According to r²SCAN, Ba2Sr6Ca3 (Immm) has a plasma energy of 1.69 eV, an RMS Fermi velocity of 2.68 ×10⁵ m/s, a resistivity–mean free path product (ρλ) of 50.2 ×10⁻¹⁶ Ω m², a lowest plasma frequency ω_p of 1.33 eV, a largest principal plasma frequency of 1.94 eV and a best-axis ρλ of 37.2 ×10⁻¹⁶ Ω m².

According to r²SCAN, Sc₅SbS₄ (Immm, orthorhombic) has a density of states at the Fermi level of 0.50 per eV per atom.

At the r²SCAN+U+rVV10 level, VPaCl₆ (C2/m, monoclinic) shows a [101̄]-direction electron mass of 1.1 m_e.

According to r²SCAN, La₆C₂NSe₃ (C2/m, monoclinic) has a mean Bader basin volume V_Bader of La of 22.0 Å³, a mean Bader basin volume V_Bader of C of 21.9 Å³, a mean Bader basin volume V_Bader of N of 19.1 Å³ and a mean Bader basin volume V_Bader of Se of 31.9 Å³.

At the r²SCAN level, Al₃InLa₂ (Fmmm, orthorhombic) shows a plasma energy of 3.41 eV, an RMS Fermi velocity of 4.80 ×10⁵ m/s, a resistivity–mean free path product (ρλ) of 21.5 ×10⁻¹⁶ Ω m², a lowest plasma frequency ω_p of 2.79 eV, a largest principal plasma frequency of 3.78 eV and a best-axis ρλ of 17.8 ×10⁻¹⁶ Ω m².

According to r²SCAN, Sn₂Fe₂Y₂C (C2/m, monoclinic) has a net magnetization of 0.0 μB per atom.

At the r²SCAN level, Pt₂LaGe₃ (I4/mmm, tetragonal) shows a mean Bader basin volume V_Bader of La of 20.8 Å³, a mean Bader basin volume V_Bader of Pt of 22.4 Å³ and a mean Bader basin volume V_Bader of Ge of 17.7 Å³.

According to r²SCAN, Ga₃InPt (P2₁/m, monoclinic) has a density of states at the Fermi level with spin-orbit coupling of 0.27 per eV per atom.

At the r²SCAN+rVV10 level, Cs4CaCd3Cl12 (Im-3m) shows an asymmetry parameter of the electric field gradient at Cd of 0.00.

At the r²SCAN level, CoLaSb (Cmcm, orthorhombic) shows a worst-axis resistivity scaling figure of merit ρ_0 × λ of 44.3 ×10⁻¹⁶ Ω m².

According to r²SCAN+rVV10, InBa₇Sb₂O₂ (I4/mmm, tetragonal) has a slope of ln(magnetic moment) vs. ln(volume) of 0.64 and a bulk modulus −V(∂P/∂V) of 37.5 GPa.

At the r²SCAN level, AlZnCa₂ (Amm2, orthorhombic) shows an electric field gradient V_zz at Zn of 7.35 ×10²¹ V/m², an asymmetry parameter of the electric field gradient at Zn of 0.64, a size of the Zn NMR quadrupolar coupling C_Q of 21.7 MHz, a Zn NQR frequency ν_NQR (highest line) of 6.09 MHz, an electric field gradient V_zz at Al of 2.86 ×10²¹ V/m² and an asymmetry parameter of the electric field gradient at Al of 0.60.